LaSeCl (space group Pnma) / r²SCAN+rVV10 / shear modulus G 34.5 GPa / tensile modulus 89.1 GPa / Poisson's ratio (μ) 0.29 / D_calc 5.59 g/cm³ / bulk modulus (K) 71.0 GPa / A^U 0.16
Al3GaAu2 (space group P-4m2) / r2SCAN / shear modulus G 37.4 GPa / tensile modulus 101 GPa / Poisson's ratio (μ) 0.35 / D_calc 8.30 g/cm³ / bulk modulus (K) 115 GPa / A^U 0.53